When a P-for-Se substitution (4-fold site) in a sheet of zirconium triselenide (ZrSe3) (substitution level 1/24) is calculated with PBE, the workfunction is 5.33 eV.

We ran PBEsol on HfNiGeSi(100) surface [Pmn2_1] (5.8 Å thick film) and found that its workfunction is 4.30 eV.

When a sheet of YCI is calculated with r²SCAN, the workfunction is 4.38 eV.

When the (11-20) surface of MnCo [P-6m2] (4.9 Å film) is calculated with r²SCAN (remark: doubtful), the workfunction is 4.54 eV.

When a nanosheet of PdTa2S3Se3 [Cm] (2L) is calculated with PBE+D3(BJ) (remark: doubtful), the workfunction is 5.22 eV.

When the (11-20) surface of HfNbCN [R3m] (9.5 Å film) is calculated with PBEsol, the workfunction is 3.41 eV.

We ran LDA on a sheet of 2H-NbS2 [P63/mmc] (1 layer) and found that its workfunction is 6.29 eV.

When YInN2(001) surface [I4_1/amd] (4.7 Å thick film) is calculated with PBE, the workfunction is 3.78 eV.

We ran LDA on a nanosheet of yttrium monochloride (YCl) [R-3m] (3L) and found that its workfunction is 5.03 eV.

We ran PBE on the (010) surface of TaWMo2 [Cmm2] (9.1 Å film) and found that its workfunction is 4.64 eV.

When a nanosheet of YNbSe4 [P2/m] (thickness 1 layer) is calculated with vdW-DF, the workfunction is 5.85 eV.

When a nanosheet of GeSb2SeTe3 [R3m] (2L) is calculated with vdW-DF-cx (remark: doubtful), the workfunction is 5.90 eV.

When HfTiN2(11-20) surface [P-6m2] (4.5 Å thick film) is calculated with PBE, the workfunction is 3.55 eV.

When TaNbRu2(110) surface [P4/mmm] (8.5 Å thick film) is calculated with PBEsol, the workfunction is 4.74 eV.

When MnP-type palladium monosilicide(001) surface [Pnma] (12.1 Å thick film) is calculated with RPBE, the workfunction is 4.47 eV.

We ran LDA on perovskite lanthanum rhodate(100) surface (8.6 Å thick film) and found that its workfunction is 4.43 eV.